Simulation summary

1. intermetallic Ta₂NiRh₃ [C2]: r2SCAN (remark: doubtful: the cell and its end members may not have kept one structure) energy of mixing ΔE_mix (reference states: TaRh₂ and TaNi₂, both in space group Immm) 0.841 meV/atom